formula, symmetry, theory, index of refraction at 589 nm for light polarized perpendicular to the ab-plane, n_b(589 nm), "n (E ∥ a, λ = 589 nm)"
monoclinic VS2H, No. 11, r²SCAN+rVV10 shifted to the HSE06 gap, 2.59, 3.97, 3.94